Simulation summary

Calculations on Ca-doped wurtzite ZnO with Ca on 25% of cation sites ((0001) film at -3% biaxial strain, one quasi-random Zn36Ca12O48 cell, uniform polarization reversal through the layered hexagonal structure) with HSE06 on r2SCAN+rVV10 geometries (remark: not checked against measurements) yield a ferroelectric switching energy barrier of 286.7 meV per formula unit.
With r2SCAN+rVV10, we obtain for wz-AlN:Mg,Sn with 16.7% Mg and 16.7% Sn as percentages of all cation sites (stress-free, one quasi-random Al32Mg8Sn8N48 cell, lowest unconstrained path found for polarization reversal in 48 formula units) (remark: not checked against measurements) a ferroelectric switching energy barrier of 74.4 meV per formula unit.
Calculations on polar orthorhombic (Pca21) ZrO2 with La on 6.25% of the cation sites and Ta on 6.25% of the cation sites ((001) film at 0% biaxial strain, one quasi-random Zr28La2Ta2O64 cell, uniform polarization reversal through the tetragonal structure) with r²SCAN (remark: not checked against measurements) yield a ferroelectric switching energy barrier of 31.8 meV per formula unit, a reaction energy of polarization switching, E_final − E_initial, without dopant rearrangement of -6.8 meV per formula unit and a ½ΔP on switching, c-axis component of 48.5 μC/cm².
Calculations on wz-AlN:Li,P with 12.5% Li and 12.5% P as percentages of all cation sites (stress-free, one quasi-random Al36Li6P6N48 cell, uniform polarization reversal through the layered hexagonal structure) with r²SCAN (remark: not checked against measurements) yield a ferroelectric switching energy barrier of 159.2 meV per formula unit, a reaction energy of polarization switching, E_final − E_initial, without dopant rearrangement of -52.8 meV per formula unit and a ½ΔP on switching, c-axis component of 130.6 μC/cm².
With LDA, we obtain for polar orthorhombic (Pca21) HfO₂ with Al on 6.25% of the cation sites and Nb on 6.25% of the cation sites ((001) film at -2% biaxial strain, one quasi-random Hf28Al2Nb2O64 cell, uniform polarization reversal through the tetragonal structure) (remark: not checked against measurements; the tetragonal structure is distorted) a ferroelectric switching energy barrier of 74.8 meV per formula unit, a reaction energy of polarization switching, E_final − E_initial, without dopant rearrangement of 2.6 meV per formula unit and a ½ΔP on switching, c-axis component of 59.6 μC/cm².
Calculations on wz-AlN:Li,P with 8.33% Li and 8.33% P as percentages of all cation sites (stress-free, one quasi-random Al40Li4P4N48 cell, uniform polarization reversal through the layered hexagonal structure) with PBEsol (remark: not checked against measurements) yield a ferroelectric switching energy barrier of 127.6 meV per formula unit, a reaction energy of polarization switching, E_final − E_initial, without dopant rearrangement of 10.3 meV per formula unit and a ½ΔP on switching, c-axis component of 133.5 μC/cm².
Calculations on polar orthorhombic (Pca21) HfO2 with Sr on 3.12% of the cation sites and Mo on 3.12% of the cation sites (stress-free, one quasi-random Hf30SrMoO64 cell, uniform polarization reversal through the tetragonal structure) with HSE06 on r2SCAN+rVV10 geometries (remark: not checked against measurements) yield a ferroelectric switching energy barrier of 45.8 meV per formula unit.
Calculations on wurtzite AlN with Ga on 8.33% of the cation sites and La on 8.33% of the cation sites (stress-free, one quasi-random Al40Ga4La4N48 cell, uniform polarization reversal through the layered hexagonal structure) with r²SCAN (remark: not checked against measurements) yield a ferroelectric switching energy barrier of 309.9 meV per formula unit, a reaction energy of polarization switching, E_final − E_initial, without dopant rearrangement of 4.4 meV per formula unit and a ½ΔP on switching, c-axis component of 127.5 μC/cm².
Calculations on wurtzite AlN with Li on 8.33% of the cation sites and Ti on 16.7% of the cation sites (stress-free, one quasi-random Al36Ti8Li4N48 cell, lowest unconstrained path found for polarization reversal in 48 formula units) with LDA (remark: not checked against measurements) yield a ferroelectric switching energy barrier of 65.9 meV per formula unit.
With r²SCAN, we obtain for polar orthorhombic (Pca21) HfO2 with Gd on 6.25% of the cation sites and F on 3.12% of the anion sites (stress-free, one quasi-random Hf30Gd2O62F2 cell, uniform polarization reversal with the polar and spacer layers swapping roles) (remark: not checked against measurements; another path to the same state is lower) a ferroelectric switching energy barrier of 69.2 meV per formula unit.
With LDA, we obtain for Sr-substituted polar orthorhombic Hf₀.₂₅Zr₀.₇₅O₂ with Sr on 6.25% of cation sites and 3.12% of the O sites vacant to compensate it (stress-free, one quasi-random Zr23Hf7Sr2O62 cell, uniform polarization reversal with oxygen crossing the cation planes, through Pbcm) (remark: not checked against measurements) a ferroelectric switching energy barrier of 124.4 meV per formula unit, a reaction energy of polarization switching, E_final − E_initial, without dopant rearrangement of 0.5 meV per formula unit and a ½ΔP on switching, c-axis component of 62.3 μC/cm².
Calculations on polar orthorhombic (Pca21) HfO2 with Y on 6.25% of the cation sites and compensating vacancies on 1.56% of the O sites ((001) film at -2% biaxial strain, one quasi-random Hf30Y2O63 cell, uniform polarization reversal with oxygen crossing the cation planes, through Pbcm) with LDA (remark: not checked against measurements) yield a ferroelectric switching energy barrier of 140.6 meV per formula unit, a reaction energy of polarization switching, E_final − E_initial, without dopant rearrangement of 2.3 meV per formula unit and a ½ΔP on switching, c-axis component of 67.3 μC/cm².
With HSE06 on r2SCAN+rVV10 geometries, we obtain for Al,Sc-codoped polar orthorhombic (Pca2_1) Hf₀.₅Zr₀.₅O₂ with Al on 3.12% and Sc on 3.12% of the cation sites and compensating vacancies on 1.56% of the O sites (stress-free, one quasi-random Hf15Zr15AlScO63 cell, uniform polarization reversal with the polar and spacer layers swapping roles) (remark: not checked against measurements; may be too low, as this method's own top may lie elsewhere; another path to the same state is lower) a ferroelectric switching energy barrier of 44.0 meV per formula unit.
Calculations on Ga-substituted polar orthorhombic ZrO₂ with Ga on 6.25% of cation sites and 1.56% of the O sites vacant to compensate it ((001) film at -3% biaxial strain, one quasi-random Zr30Ga2O63 cell, uniform polarization reversal with oxygen crossing the cation planes, through Pbcm) with HSE06 on r2SCAN+rVV10 geometries (remark: not checked against measurements) yield a ferroelectric switching energy barrier of 114.6 meV per formula unit.
Calculations on wurtzite GaN with Be on 25% of the cation sites and Sn on 25% of the cation sites (stress-free, one quasi-random Ga24Be12Sn12N48 cell, lowest unconstrained path found for polarization reversal in 48 formula units) with r2SCAN+rVV10 (remark: not checked against measurements) yield a ferroelectric switching energy barrier of 91.6 meV per formula unit.
With LDA, we obtain for Sc-substituted polar orthorhombic HfO₂ with Sc on 6.25% of cation sites and 1.56% of the O sites vacant to compensate it ((111) film at +2% biaxial strain, one quasi-random Hf30Sc2O63 cell, uniform polarization reversal with oxygen crossing the cation planes, through Pbcm) (remark: not checked against measurements) a ferroelectric switching energy barrier of 174.9 meV per formula unit, a reaction energy of polarization switching, E_final − E_initial, without dopant rearrangement of -4.0 meV per formula unit and a ½ΔP on switching, c-axis component of 69.6 μC/cm².